F-doped silicon oxide (SiOF) with 7 at.% F (amorphous Si36F8O68 model), reaction Si-F + HBr → Si-Br + HF of one molecule with one Si-F bond, at one 1.58 Å bond picked for a low product, with the attacked Si bonded to 1 F and 3 O, and the leaving F to 1 Si, with the molecule beside it, before it reacts
functional: r2SCAN+rVV10
remark: the glass is a bond-switching model
distance from the attacked Si to the leaving F: 1.58 Å
distance from the attacked Si to the molecule's Br: 5.00 Å
distance from the molecule's Br to the transferred H: 1.43 Å
distance from the leaving F to the transferred H: 2.14 Å